Calculated properties

- OH-terminated anatase TiO2(001) with 4.7 terminal OH groups per nm², reaction OH* + H2S → SH* + H2O (surface group's replacement), 1.28 nm² cell: r2SCAN+rVV10 new Ti-S bond length in the product 2.29 Å
- one chlorine atom introduced into the amorphous TiSi structure, mean over cells: DFT (r2SCAN) (remark: not checked against measurements; a site's energy may be too low, if the glass itself settled; a most stable site has a host atom moved to another place, and a lower one may have been missed; one hop may have a higher saddle; a saddle's energy may be too low, if the glass itself settled; an unconverged hop may be higher; a learned potential made the glass) zero-point energy correction to the activation energy for diffusion -0.01 eV
- H interstitial in amorphous In-Sn-O (In:Sn = 5:1), 155-atom sample no. 6: r2SCAN + transition-state theory (remark: a learned potential made the glass; the activation energy is too high, to judge by measurements on In-Ga-Zn oxides) activation energy of the defect's diffusivity at charge +1, 100 to 400 °C 1.13 eV, log10 D0 (cm²/s), q = +1, 100–400 °C -1.1
- In-Ga-Zn oxide (amorphous, 1:3:2 metal atomic ratio), O atom (bonded to 1 In, 1 Ga and 2 Zn; 3.59 Å from the defect) at interstitial H (charge -1; as a hydroxyl; nearest metals Zn at 2.4 Å, Ga at 2.4 Å, In at 2.7 Å, Zn at 2.8 Å and Zn at 2.8 Å): DFT (r2SCAN) (remark: not checked against measurements; a learned potential made the glass; metals trap two of the electrons, and in HSE06 such forms are almost never as stable as charge +1; without the cell's charged background, about 0.2 eV higher per unit of positive charge; with the core hole its sign may differ) initial-state O 1s core-level binding energy shift relative to the O average in the defect-free film -0.09 eV, initial-state contribution to the O 1s binding energy shift, referenced to the same atom with no defect present -0.09 eV